With HSE06 on r2SCAN+rVV10 geometries, we obtain for Pca2₁ ZrO$_2$ with 6.25% Sr on cation sites, compensated by vacancies on 3.12% of O sites (0% biaxial strain relative to the polar phase's (111) plane, lowest-energy orientation for this phase, one Zr$_{30}$Sr$_2$O$_{62}$ SQS cell) (remark: not checked against measurements) a highest filled level relative to the polar Pca21 film's (aligned at the anions) of 0.00 eV and a lowest empty level relative to the polar Pca21 film's (aligned at the anions) of 0.00 eV. Calculations on P42/nmc-phase HfO$_2$ whose cation sites are 12.5% Sc and whose O sites are 3.12% vacant, the vacancies compensating the dopant (+2% biaxial strain relative to the polar phase's (111) plane, lowest-energy orientation for this phase, one Hf$_{28}$Sc$_4$O$_{62}$ SQS cell) with HSE06 on r2SCAN+rVV10 geometries (remark: not checked against measurements; the tetragonal cell is distorted, and is tetragonal only on average) yield a highest filled level relative to the polar Pca21 film's (aligned at the anions) of -0.08 eV and a lowest empty level relative to the polar Pca21 film's (aligned at the anions) of 0.62 eV. Calculations on Nd-doped orthorhombic Pbcn HfO$_2$ with 6.25% of cation sites doped and charge-compensating O vacancies on 1.56% of O sites (-2% biaxial strain relative to the polar phase's (001) plane, lowest-energy orientation for this phase, one Hf$_{30}$Nd$_2$O$_{63}$ SQS cell) with HSE06 on r2SCAN+rVV10 geometries (remark: not checked against measurements; 4f levels left out) yield a highest filled level relative to the polar Pca21 film's (aligned at the anions) of -0.28 eV and a lowest empty level relative to the polar Pca21 film's (aligned at the anions) of -0.38 eV. With HSE06 on r2SCAN+rVV10 geometries, we obtain for Ga-substituted Pbca ZrO$_2$ (antipolar orthorhombic), Ga/(all cations) = 6.25%, compensating O vacancy site fraction = 1.56% (-3% biaxial strain relative to the polar phase's (001) plane, lowest-energy orientation for this phase, one Zr$_{30}$Ga$_2$O$_{63}$ SQS cell) (remark: not checked against measurements) a highest filled level relative to the polar Pca21 film's (aligned at the anions) of -0.09 eV and a lowest empty level relative to the polar Pca21 film's (aligned at the anions) of -0.24 eV. Calculations on monoclinic P21/c ZrO$_2$ (in-plane lattice fixed to the polar phase's (011) plane at -1% biaxial strain, most stable orientation of this phase) with HSE06 on r2SCAN+rVV10 geometries (remark: not checked against measurements) yield a highest filled level relative to the polar Pca21 film's (aligned at the anions) of -0.12 eV and a lowest empty level relative to the polar Pca21 film's (aligned at the anions) of -0.16 eV. With HSE06 on r2SCAN+rVV10 geometries, we obtain for the monoclinic P21/c phase of ZrO$_2$ with 3.12% uncompensated vacancies on the O sublattice (Zr$_{32}$O$_{62}$ supercell in its lowest-energy orientation, clamped to the 0% biaxially strained (001) plane of the polar phase) (remark: not checked against measurements) a highest filled level relative to the polar Pca21 film's (aligned at the anions) of 0.58 eV and a lowest empty level relative to the polar Pca21 film's (aligned at the anions) of -0.12 eV. Calculations on vacancy-compensated Sc-doped HfO$_2$ (monoclinic, P21/c) with 6.25% Sc on cation sites and 1.56% vacancies on O sites (+1% biaxial strain relative to the polar phase's (001) plane, lowest-energy orientation for this phase, one Hf$_{30}$Sc$_2$O$_{63}$ SQS cell) with HSE06 on r2SCAN+rVV10 geometries (remark: not checked against measurements) yield a highest filled level relative to the polar Pca21 film's (aligned at the anions) of -0.04 eV and a lowest empty level relative to the polar Pca21 film's (aligned at the anions) of 0.15 eV. With HSE06 on r2SCAN+rVV10 geometries, we obtain for vacancy-compensated Gd-doped HfO$_2$ (monoclinic, P21/c) with 12.5% Gd on cation sites and 3.12% vacancies on O sites (+2% biaxial strain relative to the polar phase's (111) plane, lowest-energy orientation for this phase, one Hf$_{28}$Gd$_4$O$_{62}$ SQS cell) (remark: not checked against measurements; 4f levels left out) a highest filled level relative to the polar Pca21 film's (aligned at the anions) of -0.14 eV and a lowest empty level relative to the polar Pca21 film's (aligned at the anions) of -0.16 eV. Calculations on Pca2₁ HfO$_2$ with 6.25% Sn on the cation sites (0% biaxial strain relative to the polar phase's (001) plane, lowest-energy orientation for this phase, one Hf$_{30}$Sn$_2$O$_{64}$ SQS cell) with HSE06 on r2SCAN+rVV10 geometries (remark: not checked against measurements) yield a highest filled level relative to the polar Pca21 film's (aligned at the anions) of 0.00 eV and a lowest empty level relative to the polar Pca21 film's (aligned at the anions) of 0.00 eV. Calculations on vacancy-compensated Y-doped HfO$_2$ (monoclinic, P21/c) with 6.25% Y on cation sites and 1.56% vacancies on O sites (-1% biaxial strain relative to the polar phase's (001) plane, lowest-energy orientation for this phase, one Hf$_{30}$Y$_2$O$_{63}$ SQS cell) with HSE06 on r2SCAN+rVV10 geometries (remark: not checked against measurements) yield a highest filled level relative to the polar Pca21 film's (aligned at the anions) of -0.09 eV and a lowest empty level relative to the polar Pca21 film's (aligned at the anions) of 0.12 eV. Calculations on antipolar orthorhombic (Pbca) Hf0.5Zr0.5O2 with Ba on 3.12% of the cation sites and compensating vacancies on 1.56% of the O sites (clamped to the polar phase's (001) plane at +2% biaxial strain, in its own lowest orientation, one quasi-random Zr16Hf15BaO63 cell) with HSE06 on r2SCAN+rVV10 geometries (remark: not checked against measurements) yield a highest filled level relative to the polar Pca21 film's (aligned at the anions) of -0.17 eV and a lowest empty level relative to the polar Pca21 film's (aligned at the anions) of 0.13 eV. Calculations on La-substituted Pbca HfO$_2$ (antipolar orthorhombic), La/(all cations) = 6.25%, compensating O vacancy site fraction = 1.56% (-2% biaxial strain relative to the polar phase's (001) plane, lowest-energy orientation for this phase, one Hf$_{30}$La$_2$O$_{63}$ SQS cell) with HSE06 on r2SCAN+rVV10 geometries (remark: not checked against measurements) yield a highest filled level relative to the polar Pca21 film's (aligned at the anions) of -0.08 eV and a lowest empty level relative to the polar Pca21 film's (aligned at the anions) of 0.00 eV.